Computed values

## calcium aluminum pentahydride (space group P21/c), 300 K
r²SCAN results
lattice thermal conductivity: 5.3 W/(m K)
isotopically pure lattice thermal conductivity: 5.3 W/(m K)
lattice thermal conductivity in 100 nm grains: 3.8 W/(m K)
lattice thermal diffusivity: 2.9 mm²/s
isochoric heat capacity: 1.79 MJ/(m³ K)
heat capacity weighted anharmonic linewidth percent of frequency: 2.2